DFT results

Formula  Space group  Theory  Remark  Maximum zone-center phonon frequency (no LO-TO splitting) [cm^-1]
ordered Y2Mg0.5Zn0.5  #123  HSE06 hybrid DFT  without LO-TO splitting  237
Nb3V3C2N4  #156  MACE-MPA-0 (machine-learned potential)  without LO-TO splitting  589
Sr4PBiO  #107  r2SCAN meta-GGA  without LO-TO splitting  320
ordered HgS0.75Te0.25  #160  PET-OMAD-S (machine-learned potential)  without LO-TO splitting  280